Computed values

[LDA] Al5InN3As3 in #8 (remark: doubtful: it includes the strain energy of another functional's geometry): energy of formation = -0.68 eV per atom
[r2SCAN] Sb3Te4 in #65: volume = 33.8 Å³ per atom
[PBEsol] calcium manganese chloride CaMnCl6, sheet: lattice constant a = 6.501 Å, height between the outermost atoms = 2.664 Å
[PET-OMat-S (machine-learned potential)] barium zinc sulfide Ba2ZnS3 in #62, V_Ba^{0} defect (10-fold site), 48-atom cell, from the pure elements: defect formation energy = 6.27 eV
[PBEsol] Ba-Ni-Ga compound BaNi3Ga2 in #2: bulk modulus = 56 GPa
[PET-OMAD-S (machine-learned potential)] Ga7N3Sb3As in P1: bulk modulus = 85 GPa
[r2SCAN] Cu-Ag-Al compound Cu2Ag3Al4 in #42: density of states within about 0.4 eV of the Fermi level = 0.278 states/eV per atom, energy of mixing from Cu5Al4 and Ag5Al4 in the I4/mmm structure = 48.14 meV/atom
[PBEsol] Ta-Mn compound TaMn3 in #156, Pb_Ta defect (next to 13 Mn and 3 Ta), 1 in 9 (remark: not the ground state; doubtful): substitution energy = 2.47 eV
[PBEsol] titanium vanadium oxide TiV3O8 in #1, Fe_V defect (site 1 of 3), 1 in 9 (remark: doubtful: it relaxed to a cell whose proportions differ from the given one's by over 8%): density of states within about 0.4 eV of the Fermi level = 0.476 states/eV per atom, spin polarisation near the Fermi level = 40.14 %, net spin moment of the cell = 10.44 μB, largest spin moment on one atom = 3.337 μB
[r2SCAN] potassium platinum oxide K3Pt2O4 in #63, V_K^{0} defect (6-fold site), 36-atom cell: mean outward shift of the defect site's first shell of neighbours = 0.112 Å, largest shift of a host atom = 0.269 Å
[HSE06] PdNi2Si4 in R-3m, (10-11) surface, 12.6 Å film (remark: doubtful: it includes the strain energy of another functional's geometry): surface energy = 1.51 J/m²
[HSE06] KSrRhH6 in F-43m, (110) surface, 5.4 Å film: distance between the film's outermost nuclei = 4.674 Å, shortest distance between two atoms = 1.640 Å
[r2SCAN] Zr-Fe-Rh-Ga compound ZrFeRhGa in #216, (110) facet, 8.6 Å film: surface energy = 1.74 J/m²
[HISS] Hf4BN2 in #63, S_N defect, 1 in 12: density of states within about 0.4 eV of the Fermi level = 0.237 states/eV per atom
[WC] Sc4SiSe3 in #139, Si_Se^{0} defect (site 2 of 2), 32-atom cell: density of states within about 0.4 eV of the Fermi level = 0.358 states/eV per atom
[LDA] CuSbAs2 in #122, Ge_Sb defect, 1 in 8: density of states within about 0.4 eV of the Fermi level = 0.203 states/eV per atom
[PBEsol] Y-Nb-Ru compound Y3NbRu4 in #123, Co_Ru defect (8-fold site), 1 in 16: density of states within about 0.4 eV of the Fermi level = 0.548 states/eV per atom
[HSE06] LaY4Al2 in R-3m, (10-11) surface, 13.5 Å film: work function = 3.05 eV
[PBEsol+D3] indium gallium antimonide In3Ga5Sb8 in #115, V_In^{0} defect (site 1 of 2), 32-atom cell, from the pure elements (remark: doubtful: it includes the strain energy of another functional's geometry): defect formation energy = 1.74 eV
[PET-MAD-S 1.6 (machine-learned potential)] Si3C2Ge in #115, F_i^{0} defect, 48-atom cell, from the pure elements (remark: doubtful: the cell, or its vacuum, may be too small for this result): defect formation energy = -1.26 eV
[PBEsol] AgRaSF in #129: lowest optical phonon at the zone centre (negative if imaginary) = 47.22 cm⁻¹
[MS-PBEl] indium aluminum arsenide In5AlAs6 in #157, V_In^{0} defect (site 1 of 2), 36-atom cell (remark: doubtful): net spin moment of the cell = 0.495 μB, largest spin moment on one atom = 0.066 μB
[HISS] Cd4HgS3Te2 in Cm, (010) surface, 8.6 Å film: electron affinity = 3.84 eV
[HSE12] niobium molybdenum lead germanide Nb3Mo3PbGe in #146: volume = 16.7 Å³ per atom
[HSE06] cesium lanthanum telluride CsLaTe2 in #166, (11-20) facet, 9.4 Å film: mean distance to the nearest neighbour = 3.294 Å, distance between the film's outermost nuclei = 7.605 Å, shortest distance between two atoms = 3.067 Å
[PET-OMat-S (machine-learned potential)] Pd-Ag-Cu compound Pd2AgCu3 in #123, (101) facet, 5.7 Å film: surface energy = 1.45 J/m²
[r²SCAN+D3(BJ)-ATM] MoBaSbO6 in #149 (remark: doubtful: the cell's symmetry or starting geometry may have kept it from a lower structure): computed band gap = 0.00 eV
[BLYP] Hf-Rh-In compound HfRh3In2 in #65 (remark: doubtful: it includes the strain energy of another functional's geometry): energy of formation = -0.54 eV per atom
[SevenNet-l3i5 (machine-learned potential)] Zn-Al compound Zn4Al3 in #176: bulk modulus = 71 GPa
[HISS] Sc5PS4 in #71: computed band gap = 0.00 eV
[PET-MAD-S 1.6 (machine-learned potential)] Ba-Cu-Sn compound BaCuSn in #12, (110) facet, 8.3 Å film: surface energy = 0.85 J/m²
[HSE06] Mg-Ir-Al compound Mg2IrAl3 in #194, Al_Mg^{0} defect, 36-atom cell, from the pure elements (remark: doubtful: it includes the strain energy of another functional's geometry): defect formation energy = 0.44 eV